Computed values

With optB88-vdW//rev-vdW-DF2, we obtain for NH3* → NH2* + H* on Ir(211) precovered with 1.6 hfac nm⁻² (1.82 nm² cell, hfac: hexafluoroacetylacetonate) (remark: the same calculation in rev-vdW-DF2 missed its lab check on clean surfaces' barriers; the clean surface's cell may differ in width) an energy of the transition state less that on the clean surface, both relative to the gas of -0.14 eV.
With HSE, we obtain for an O vacancy with 2 N in place of 2 O beside it near the interface of amorphous Al2O3 on ZnO(11-20) (0.5 Å into the amorphous Al2O3 from interface 1) (remark: one site in one model; this method missed its lab check) an isotropic N-14 hyperfine coupling of the atom with the most spin (charge state +1) of 27.0 MHz.
Calculations on an O atom (bonded to 1 In, 1 Ga and 1 Zn; 3.75 Å from the defect) at an O vacancy (charge 0; the missing O was bonded to 1 Ga and 2 Zn; nearest metals Zn at 1.5 Å, Ga at 1.7 Å, Zn at 1.9 Å, Ga at 3.2 Å and In at 3.6 Å) in amorphous multicomponent oxide with In, Ga and Zn cations in a mole ratio of 1:4:1 with r²SCAN (remark: such values missed their lab check; a learned potential made the glass; includes a lasting rearrangement of the glass) yield a quadrupole coupling C_Q of ¹⁷O of 5.27 MHz and a field-gradient asymmetry η of 0.52.
Calculations on Nb on Mo's site next to O on S's site in 2H-MoS2 (P63/mmc) (2H polytype, at the measured lattice, charge -1, atom: Mo with 1 O at 2.07 Å and 5 S at 2.39 to 2.41 Å, 2.1 Å from the defect) with HSE06 ΔSCF on r²SCAN geometries (remark: such values missed their lab check, which had only other elements) yield a core-level Mo 3d binding-energy shift (relative to the perfect crystal) of -0.27 eV.
With r²SCAN+rVV10, we obtain for a short-circuited V(110)/Hf0.5Zr0.5O2(001)/V(110) capacitor with a polar Pca2_1 film (8 cation planes thick, ordered alloy, bcc V strained to fit the film, abrupt single-domain model, polarization counted from cubic fluorite, polarized from bottom to top, with one O moved from the film's outermost layer into the electrode at the bottom interface, one per 79 Å², neutral cell, planes counted from the interface that the polarization points away from) (remark: not checked against measurements) a defect-induced band shift relative to the Fermi level in cation plane 1 of 0.06 eV, a defect-induced band shift relative to the Fermi level in cation plane 2 of -0.02 eV, a defect-induced band shift relative to the Fermi level in cation plane 3 of -0.02 eV, a defect-induced band shift relative to the Fermi level in cation plane 4 of -0.02 eV, a defect-induced band shift relative to the Fermi level in cation plane 5 of -0.01 eV and a defect-induced band shift relative to the Fermi level in cation plane 6 of -0.01 eV.
With r²SCAN-D4//ωB97X-D3(BJ), we obtain for the gas-phase oxidative addition Ru(chd)(CO)2 + H2S → RuH(chd)(SH)(CO)2 (chd: 1,3-cyclohexadiene) (remark: the same calculation in ωB97M-V missed its lab check on transition metals' reaction enthalpies; a species has a lower, rearranged form; the path may end in a higher isomer of the product) a reaction enthalpy at 298 K of -74.1 kJ/mol.
With PBEsol on r²SCAN+rVV10 geometries, we obtain for a shorted capacitor of polar (Pca21) Hf0.5Zr0.5O2 (001) between Ta-ended TaN(111) electrodes (8 cation planes thick, ordered alloy, rock-salt TaN strained to fit the film, abrupt single-domain model, polarization counted from cubic fluorite, with 1/2 N added for each outermost cation at its top interface, at the top electrode) (remark: the same calculation in r2SCAN+rVV10 missed its lab check; an electrode reconstructed; includes any change in the interface's bonding) a change in the electron barrier on polarization switching (pointing away from the electrode minus toward it) of 0.10 eV.
Calculations on O_i near the a-Al2O3/a-In3GaZn2O8 interface (1.5 Å into the amorphous Al2O3 from interface 2, bonded to 2 O at charge +2, bonded to 2 Al + 1 Ga at charge -2) with HSE (remark: one site in one model; shallow levels aren't counted; the defect moves or rebonds away from this site; its depth differs with its charge) yield a stable charge with the Fermi level at the VBM of amorphous In3GaZn2O8 of 2 e and a stable charge with the Fermi level at the CBM of amorphous In3GaZn2O8 of -2 e.
Calculations on a cluster of 2 Sn atoms on a single layer of 1T-SnS2 (unreacted with the surface) with HSE06+D3(BJ)//r²SCAN+rVV10 (remark: the same calculation in r2SCAN+rVV10 missed its lab check) yield an energy of the heaped or upright form less the flat-lying form of 1.26 eV.
With r²SCAN, we obtain for an O atom (bonded to 1 In and 2 Ga; 2.89 Å from the defect) at interstitial H (charge -1; as a hydroxyl; nearest metals Ga at 2.4 Å, Ga at 2.6 Å, Ga at 2.6 Å, In at 2.7 Å and In at 3.4 Å) in In-Ga-O in the amorphous phase (In:Ga at. ratio 1:1) (remark: such values missed their lab check; a learned potential made the glass; metals trap two of the electrons, and in HSE06 such forms are almost never as stable as charge +1; the sign means little, as η is near 1) a quadrupole coupling C_Q of ¹⁷O of 3.11 MHz and a field-gradient asymmetry η of 0.92.
Calculations on the Bi_Zn defect in zinc-blende ZnS (with the pure elements as reservoirs) with r²SCAN with HSE06 band edges (remark: not checked against measurements) yield a formation energy with Fermi level in mid gap of 2.92 eV and a most stable charge with Fermi level in mid gap of 1 e.
Calculations on a C atom (bonded to 3 H and Si; one of 2 alike) of intact adsorbed SiMe3(NMe2) on F-covered AlN(0001) (3 F per 4 topmost Al) (coverage 1.00 per nm²) with PBEsol ΔSCF on r²SCAN+rVV10 geometries (remark: not checked against measurements; the slab has an unscreened polarization field; a bond of the surface opens) yield a core-level C 1s binding-energy shift (relative to C bonded to 3 H and Si in gaseous SiMe3(NMe2)) of 0.05 eV.
Calculations on a Zn atom (bonded to 4 O; 3.42 Å from the defect) at an O vacancy (charge 0; the missing O was bonded to 4 Zn; nearest metals Zn at 1.4 Å, Zn at 1.6 Å, Zn at 1.7 Å, Zn at 2.3 Å and Zn at 3.1 Å) in In-Zn-O in the amorphous phase (In:Zn at. ratio 1:2) with HSE06 on r²SCAN geometries (remark: such values missed their lab check; a learned potential made the glass) yield a quadrupole coupling C_Q of ⁶⁷Zn of -6.3 MHz.
Calculations on diffusion of the pair of substitutional Cu and a vacancy on Ta sites along the (10-12) twin boundary in WC-type TaN with RPBE (remark: not checked against measurements; the defect probably lies lower away from the boundary; not relaxed in its magnetic state) yield a segregation energy from the same defect in bulk TaN (negative if bound) of -1.24 eV.
Calculations on Be migration by the interstitial mechanism in TiB2 (P6/mmm) with PBEsol on r²SCAN geometries (remark: not checked against measurements) yield a migration barrier (within the (001) plane) of 0.40 eV, a migration barrier (in all three dimensions) of 1.23 eV, an energy of the true interstitial above the lowest form, where it takes a host atom's site of 0.15 eV and a migration barrier as a true interstitial, never resting on a host atom's site of 0.25 eV.
Calculations on the (V_O + Si_Hf) complex in monoclinic hafnium dioxide (on the O site with 3 Hf neighbours at a mean 2.08 Å, net spin 0 μB at charge -2 and 1 μB at charge -3, in a metastable form at charge -2) with HISS (remark: it has rearranged away from the named sites; one charge is never the lowest (negative U); the host also self-traps holes; such values missed their lab check) yield an emission width at 0 K (hole capture at charge -3) of 0.43 eV.